Computed values

At the WC level, TaRh (space group P4/mmm, no. 123) (remark: doubtful: it includes the strain energy of another functional's geometry) shows a formation energy per atom of -0.48 eV per atom.

According to vdW-DF2, CH$_{8}$N$_{4}$O$_{4}$Se (space group P$\bar{1}$, no. 2) (remark: doubtful: it includes the strain energy of another functional's geometry) has a formation energy per atom of -0.35 eV per atom.

According to optB88-vdW, WCu7 (space group Fm-3m) (remark: doubtful: it includes the strain energy of another functional's geometry) has a formation energy per atom of 0.34 eV per atom.

At the DFT (PBEsol) level, YNiZn$_{4}$ (space group F$\bar{4}$3m, no. 216) shows a formation energy per atom of -0.20 eV per atom.

According to RPA@r2SCAN, Nb2MoAu2 (space group I4/mmm) has a formation energy per atom of -0.17 eV per atom.

At the MACE-MPA-0 (machine-learned potential) level, KRuS$_{3}$ (space group R$\bar{3}$m, no. 166) shows a formation energy per atom of -0.46 eV per atom.

At the PET-OMat-S (machine-learned potential) level, Pb$_{2}$GeBeTe$_{4}$ (space group Cmmm, no. 65) shows a formation energy per atom of -0.06 eV per atom.

According to WC, In$_{2}$Ga$_{3}$As$_{5}$ (space group Imm2, no. 44) (remark: doubtful: it includes the strain energy of another functional's geometry) has a formation energy per atom of -0.25 eV per atom.